Task: estimate the HSE06 result for a substitutional Cl impurity at the O site next to a substitutional Cl impurity at the O site in Cu2O (cuprous oxide) (No. 224) (most favourable atomic arrangement for each defect charge) (remark: not checked against measurements).
Answer: acceptor ionization energy (0/−) 1.28 eV, dε(0/-1)/dP, referenced to the VBM -4 meV/GPa and pressure coefficient of the depth of the (0/-1) charge transition level below the conduction band edge 28 meV/GPa